Computed values

Task: estimate the r2SCAN+rVV10 result for the (110) surface of K2ZnSe2 (Ibam).
Answer: surface energy 0.3 J m-2

Task: estimate the r2SCAN meta-GGA result for Y24Al7RhO48 (P1).
Answer: mean atomic volume 13 Å^3/atom